DFT results

| crystal | space group | theory | result |
|---|---|---|---|
| HfNi6Si6 | P6/mmm | PBEsol | elastic stiffness c33 471.7 GPa; elastic stiffness c44 98.41 GPa; Poisson's ratio (Hill) 0.294; vL (polycrystal) 6.601 km/s; vt (polycrystal) 3.568 km/s; elastic-constant Debye temperature TD 518.4 K |
| Ni-Au-Cu-Sn compound Ni2Au3CuSn6 | P-31m | PBEsol | elastic stiffness c33 186.2 GPa; elastic stiffness c44 55.27 GPa; Poisson's ratio (Hill) 0.330; vL (polycrystal) 3.890 km/s; vt (polycrystal) 1.962 km/s; elastic-constant Debye temperature TD 243.2 K |
| Y-Rh-Al compound YRhAl5 | P4/mmm | PBEsol | elastic stiffness c33 203.6 GPa; elastic stiffness c44 70.29 GPa; Poisson's ratio (Hill) 0.228 |
| Pt-In compound Pt8In | I4/mmm | PBEsol | elastic stiffness c33 328.8 GPa; elastic stiffness c44 92.41 GPa; Poisson's ratio (Hill) 0.370; vL (polycrystal) 4.228 km/s; vt (polycrystal) 1.918 km/s; elastic-constant Debye temperature TD 258.7 K |